Sn3O5Te (P21) by r2SCAN+rVV10 => ΔH_f -1.62 eV/atom
Ag2TaNbTe5 (C2/m) by r2SCAN+rVV10 => net magnetization 0.00 μ_B/atom
Ba2OsC2 (P-3m1) by r2SCAN => mass density 6.77 g/cm3, ΔE vs. competing phases 122 meV atom⁻¹, cohesive energy (E_coh) 5.45 eV/atom, density of states at the Fermi level 0.28 per eV per atom
Hf2TaC2N (P4/nmm), (001) surface plane by r2SCAN => work function Φ 2.18 eV
MoMnSi (Pnma), double counting: fixed, bands: r2scan, kelvin: 600 by r2SCAN+DMFT at 600 K with a fixed double counting, paramagnetic => DMFT bandgap E_g in the PM phase 0.0 eV, largest long-lived local moment along one axis in paramagnetic DMFT 1.64 μB, largest equal-time local moment along one axis in DMFT 2.43 μB
Bi2MnTe4 (R-3m) by r2SCAN+rVV10 => mass density 7.30 g/cm3, ΔE vs. competing phases 12 meV atom⁻¹, cohesive energy (E_coh) 2.99 eV/atom
Bi2IrSe5 (C2/m) by HSE06+D3 => net magnetization 0.00 μ_B/atom
MnIr (P4/mmm) by PBEsol => G 191.6 GPa, modulus of elasticity in tension 465 GPa